At the r2SCAN+rVV10 level, a (102)-oriented surface of Pb23GeO24 (space group No. 38) shows an E_surf of 0.37 J/m².
According to r2SCAN+rVV10, a (10-10)-oriented surface of ordered Sc1.5In0.5N (space group No. 194) has an E_surf of 1.54 J/m².
According to r2SCAN+rVV10, a (101)-oriented surface of Rb3PS4 (space group No. 62) has an E_surf of 0.34 J/m².
According to r²SCAN, the (312) surface of Tb3Si2S8I (space group C2/c) has an E_surf of 0.43 J/m².
At the r2SCAN+rVV10 level, the (116) surface of LiIn2PSe2 (space group I-4m2) shows an E_surf of 0.66 J/m².
According to r2SCAN+rVV10, a (102)-oriented surface of Ag7Ba8TlTe8F8 (space group No. 119) has an E_surf of 0.46 J/m².
At the r²SCAN level, a (111)-oriented surface of L12 Al3Y shows an E_surf of 1.28 J/m².
According to r²SCAN, a (210)-oriented surface of cubic TaScPb2O6 (space group No. 225) has an E_surf of 0.99 J/m².
At the r²SCAN level, a (10-14)-oriented surface of CuGeAsTe (space group No. 160) shows an E_surf of 0.46 J/m².
According to LDA, a (0001)-oriented surface of Ti3CdN2 (space group No. 194) has an E_surf of 1.78 J/m².
At the r²SCAN level, the (112) surface of Zr4IrCu (space group I422) shows an E_surf of 1.90 J/m².
According to r²SCAN, the (120) surface of MgAl2SiN4 (space group Pmn21) has an E_surf of 2.24 J/m².
At the r²SCAN level, a (301)-oriented surface of AlPd8 (space group No. 139) shows an E_surf of 1.52 J/m².
According to r2SCAN+rVV10, a (111)-oriented surface of GaHf4P (space group No. 124) has an E_surf of 2.40 J/m².
At the r²SCAN level, a (01-18)-oriented surface of ordered LaTe0.75S0.25 (space group No. 166) shows an E_surf of 0.48 J/m².
According to r²SCAN, a (121)-oriented surface of Al5Rh3Ca2 (space group No. 72) has an E_surf of 1.29 J/m².
At the r2SCAN+rVV10 level, the (311) surface of rock-salt CdTe (space group Fm-3m) (remark: perhaps lowered by a distortion) shows an E_surf of 0.39 J/m².
At the r²SCAN level, the (100) surface of RbCdGeAs2 (space group P-1) shows an E_surf of 0.27 J/m².
According to r²SCAN, a (101)-oriented surface of PbMgCa (space group No. 62) has an E_surf of 0.72 J/m².
At the r²SCAN level, a (001)-oriented surface of Al5CoMn (space group No. 123) shows an E_surf of 1.36 J/m².
According to r²SCAN, a (131)-oriented surface of AlPt3Fe2 (space group No. 65) has an E_surf of 1.93 J/m².
At the r²SCAN level, a (001)-oriented surface of Zr6MgN (space group No. 2) shows an E_surf of 1.56 J/m².
At the r²SCAN level, a (112)-oriented surface of RhZrP (space group No. 62) shows an E_surf of 1.99 J/m².
According to r²SCAN, a (01-12)-oriented surface of Au31KS16 (space group No. 166) (remark: perhaps lowered by a distortion) has an E_surf of 0.45 J/m².